DFT results

Within hybrid DFT (HSE06), a Si atom (bonded to 4 Si at 2.33 to 2.38 Å; 2.9 Å into the Si from the interface) in a stack of SiO2 layer on the (110) surface of silicon (remark: one small model of the interface) is found to have an intrinsic-atomic-orbital (IAO) charge of Si (ground state) of -0.05 e.